First-principles data

Cs5Pb2S4 [C2/m, no. 12] by r2SCAN+rVV10 → DOS-weighted average of E − EF over occupied S 3p states -2.89 eV
K3Nd2ErO6 [C2/m] by r2SCAN shifted to the HSE06 gap (remark: 4f levels left out) → lowest photon energy with direct absorption coefficient α_dir ≥ 1 μm⁻¹ 5.36 eV, computed onset–gap separation (E_onset − E_gap) 0.12 eV, lowest photon energy with direct absorption coefficient α_dir ≥ 10 μm⁻¹ 5.59 eV, coefficient of direct absorption for 589 nm light 0.00 per μm, ideal solar cell efficiency η (thickness L = 0.5 μm, direct absorption) 0.0 %